crystal & symmetry & theory & result \\
\hline
In$_{2}$ZnCu & No. 38 & r²SCAN & mean atomic volume 18.9 Å3/atom \\
C$_{12}$H$_{16}$Br$_{2}$CuN$_{2}$O$_{3}$ & No. 2 & r²SCAN+rVV10 & magnetic moment 0.00 μB per atom \\